Simulation summary

- substitutional In at the Nb site 4.1 Å below the Si-terminated NbSi₂(10-12) surface: rev-vdW-DF2 Δz of In from the topmost clean-surface atoms (positive outward) -4.05 Å, off-centre displacement of the indium atom 0.09 Å, shortest In–Si distance 2.75 Å, shortest In–Nb distance 3.07 Å, Bader net atomic charge Q(In) 0.33 e, largest shift in a host atom's position 0.29 Å